r2SCAN+U shifted to the HSE06 gap gives Mg30NiCrO32 (space group P4/mmm) a refractive index perpendicular to the c axis at 589 nm of 1.71 and a refractive index n_c at 589 nm of 1.72.

r2SCAN shifted to the HSE06 gap predicts that NaMnPaN3 (space group C2/m) has a refractive index along c* at a wavelength of 589 nm of 2.94, a refractive index for 589 nm light polarised parallel to the a-axis of 3.33 and a refractive index along the b axis at 589 nm of 3.82.

r2SCAN+rVV10 shifted to the HSE06 gap predicts that CsMnAmSe3 (space group Cmcm) has a refractive index for 589 nm light polarised parallel to the a-axis of 2.55, a refractive index along the b axis at 589 nm of 2.29 and a refractive index n_c at 589 nm of 1.78.

r2SCAN+rVV10 shifted to the HSE06 gap gives C6H18B10O2 (space group P-1) a n(589 nm) at 41° from the a axis of 1.70, a refractive index n for 589 nm light polarised at 38° to the c axis of 1.73 and a n (λ = 589 nm, E at 49° to b) of 1.74.

r2SCAN+rVV10 shifted to the HSE06 gap predicts that CsBiBe2Br8 (space group R-3) has a refractive index perpendicular to the c axis at 589 nm of 2.11 and a refractive index n_c at 589 nm of 2.14.

r2SCAN shifted to the HSE06 gap predicts that NdEr3S6 (space group P2_1/m) has a n(589 nm) at 7° from the a axis of 2.64, a refractive index along the b axis at 589 nm of 2.67 and an index of refraction at 589 nm almost perpendicular to the ab-plane of 2.68.

r2SCAN+U shifted to the HSE06 gap gives Li6Cr2O7 (space group P-1) a n(589 nm) at 31° from the a axis of 1.99, a n (λ = 589 nm, E at 37° to b) of 2.16 and a refractive index n for 589 nm light polarised at 17° to the c axis of 2.23.

r2SCAN shifted to the HSE06 gap gives Fr2AgF8 (space group I4/mmm) a refractive index perpendicular to the c axis at 589 nm of 1.71 and a refractive index n_c at 589 nm of 2.53.

r2SCAN+rVV10 shifted to the HSE06 gap gives C4H8N10O4 (space group P21/c) a n(589 nm) at 29° from the a axis of 1.44, a refractive index along the b axis at 589 nm of 1.77 and a refractive index n for 589 nm light polarised at 19° to the c axis of 1.80.

r2SCAN shifted to the HSE06 gap gives NaPuO2(CO3) (space group P63/mmc) a refractive index perpendicular to the c axis at 589 nm of 1.68 and a refractive index n_c at 589 nm of 1.88.

r2SCAN shifted to the HSE06 gap predicts that Na3PdCr2S6 (space group C2/m) has an index of refraction at 589 nm almost perpendicular to the ab-plane of 2.88, a n(589 nm) at 5° from the a axis of 4.06 and a refractive index along the b axis at 589 nm of 4.52.

r2SCAN shifted to the HSE06 gap gives FeGa2SeS3 (space group P1) a refractive index n for 589 nm light polarised at 40° to the c axis of 2.34, a n (λ = 589 nm, E at 22° to b) of 2.36 and a n(589 nm) at 18° from the a axis of 2.37.

r2SCAN+U shifted to the HSE06 gap gives ZnNiF4 (space group P-1) a n (λ = 589 nm, E at 27° to b) of 1.54, a n(589 nm) at 35° from the a axis of 1.56 and a refractive index n for 589 nm light polarised at 14° to the c axis of 1.58.

r2SCAN+rVV10 shifted to the HSE06 gap gives C8H20Cl3NPd (space group Immm) a refractive index for 589 nm light polarised parallel to the a-axis of 1.72, a refractive index along the b axis at 589 nm of 1.75 and a refractive index n_c at 589 nm of 1.57.

r2SCAN+U+rVV10 shifted to the HSE06 gap gives In2VCl2F2 (space group C2/m) a refractive index n for 589 nm light polarised at 22° to the c axis of 2.16, a n(589 nm) at 12° from the a axis of 2.30 and a refractive index along the b axis at 589 nm of 2.70.

r2SCAN+rVV10 shifted to the HSE06 gap predicts that Na2CdTe2 (space group Ibam) has a refractive index for 589 nm light polarised parallel to the a-axis of 2.68, a refractive index along the b axis at 589 nm of 2.68 and a refractive index n_c at 589 nm of 2.79.

r2SCAN shifted to the HSE06 gap predicts that Ba3PrRhO6 (space group R-3c) has a refractive index perpendicular to the c axis at 589 nm of 2.14 and a refractive index n_c at 589 nm of 2.27.

r2SCAN shifted to the HSE06 gap gives CaB12C2 (space group Imma) a refractive index for 589 nm light polarised parallel to the a-axis of 2.82, a refractive index along the b axis at 589 nm of 2.81 and a refractive index n_c at 589 nm of 2.89.

r2SCAN+U shifted to the HSE06 gap predicts that Ti3O(PO4)3 (space group P2_1/m) has a refractive index along the b axis at 589 nm of 1.89, a refractive index n for 589 nm light polarised at 35° to the c axis of 1.89 and a n(589 nm) at 43° from the a axis of 1.94.

r2SCAN+U shifted to the HSE06 gap predicts that Ba2CoRuO6 (space group Cm) has a refractive index along the b axis at 589 nm of 2.77, a n(589 nm) at 12° from the a axis of 2.96 and a refractive index n for 589 nm light polarised at 13° to the c axis of 3.21.

r2SCAN+rVV10 shifted to the HSE06 gap predicts that C9H7BrCuN3O2 (space group P-1) has a n(589 nm) at 31° from the a axis of 1.71, a n (λ = 589 nm, E at 35° to b) of 1.98 and a refractive index n for 589 nm light polarised at 37° to the c axis of 2.40.

r2SCAN+rVV10 shifted to the HSE06 gap gives TlTcH2Br8 (space group C2/m) a refractive index n_c at 589 nm of 1.12, a refractive index along the b axis at 589 nm of 2.36 and a n(589 nm) for E ⊥ bc of 2.54.

r2SCAN shifted to the HSE06 gap gives BaY2ZnS5 (space group I4/mcm) a refractive index perpendicular to the c axis at 589 nm of 2.64 and a refractive index n_c at 589 nm of 2.61.

r2SCAN+rVV10 shifted to the HSE06 gap predicts that Na3Ca2USe6 (space group C2/m) has an index of refraction at 589 nm almost perpendicular to the ab-plane of 2.43, a n (λ = 589 nm, E at 7° to b) of 2.54 and a n(589 nm) at 7° from the a axis of 2.55.